Calculated properties

amorphous HfO2 with 6.7 OH per nm², reaction O-H* + HfCp(OMe)3 → O-Hf(C5H5)(OMe)2* + MeOH (HfCp(OMe)3 = (cyclopentadienyl)trimethoxohafnium) at a full inhibitor layer of acetic acid (bound by AcOH + OH* → C2H3O2* + H2O; 6.7 per nm²), less one molecule per cell,, 1.19 nm² cell, gas at 10 Pa | transition-state theory on rev-vdW-DF2//r2SCAN+rVV10 (remark: not checked against measurements; a spectator ligand has slipped on or left its metal; an unconfirmed saddle; one patch of a glass that a learned potential made; other bonds change too; with estimated vibrations) | base-10 logarithm of the per-site net rate in s⁻¹ at 150 °C, assuming no competing reactions: -10.3 | base-10 logarithm of the per-site net rate in s⁻¹ at 250 °C, assuming no competing reactions: -9.8 | base-10 logarithm of the per-site net rate in s⁻¹ at 350 °C, assuming no competing reactions: -9.4
methylated amorphous SiO2 with 2.8 Si-CH3/nm² and 1.4 OH/nm² (model of SiOCH), reaction Si(NCO)4 → SiC4N4O4(CH3)* (in which the surface's Si-C bond parts, with what it took from the surface in brackets), lateral cell area 1.45 nm², under 10 Pa of gas | transition-state theory on r2SCAN+rVV10 (remark: this method missed its lab check on sticking probabilities; one patch of a glass that a learned potential made; the slab may have a lower form; with estimated vibrations) | base-10 logarithm of the per-site net rate in s⁻¹ at 150 °C, assuming no competing reactions: -25.0 | base-10 logarithm of the per-site net rate in s⁻¹ at 250 °C, assuming no competing reactions: -20.7 | base-10 logarithm of the per-site net rate in s⁻¹ at 350 °C, assuming no competing reactions: -17.8 | base-10 logarithm of the per-site net rate in s⁻¹ at 450 °C, assuming no competing reactions: -15.7